Computed values

At the rev-vdW-DF2 level, a bilayer of H-MoSTe (S-Mo-Te from the bottom) on MoSe2 midway between AbA BaB and AbA CbC stacking (stacking order: bottom → top, anions: uppercase, in-plane lattices: strained to match) (remark: not checked against measurements; sensitive to the choice of valence shells) shows a total energy referenced to the AbA BaB-stacked structure of 18.88 meV per unit cell and an interlayer distance between facing atomic planes of 3.169 Å.